First-principles data

Compound  Symmetry  Theory  Net magnetic moment [μB/atom]
Ca-Ni-Sn compound CaNi4Sn  No. 216  DFT-r2SCAN  0.0
Hf19C11P5S4  P3m1  DFT-r2SCAN  0.0
Nb-Rh-Pd compound Nb9Rh26Pd9  No. 8  DFT-r2SCAN  0.0
Ta3PbC2S2  P63/mmc  DFT-r2SCAN  0.0